DFT results

wurtzite GaN, defect pair of substitutional Al on the Ga site and substitutional Mg on the Ga site (Al(Ga)–Mg(Ga)), charge 0, spin 1/2, about C1 symmetry, nucleus: Ga with 4 N at 1.90 to 1.96 Å, 1.9 Å from the atom with the most spin by DD-PBE0 on HSE06 geometries (remark: may not be the lowest state of this charge; not fully relaxed; the cell is far too small for this state) -> ⁶⁹Ga nuclear quadrupole coupling eQV_zz/h -12.5 MHz, atomic spin population (Voronoi partitioning) -0.002 electrons
beta-Ga2O3, defect pair of substitutional F on the O site and substitutional Li on the Ga site (F(O)–Li(Ga)), charge 0, spin 1/2, on the Ga site with 4 O at a mean 1.84 Å and the O site with 3 Ga at a mean 1.91 Å, about C1 symmetry, nucleus: Ga with 6 O at 1.92 to 2.08 Å, 2.02 Å from the atom with the most spin by DD-PBE0 on HSE06 geometries -> ⁶⁹Ga nuclear quadrupole coupling eQV_zz/h -10.2 MHz, atomic spin population (Voronoi partitioning) -0.006 electrons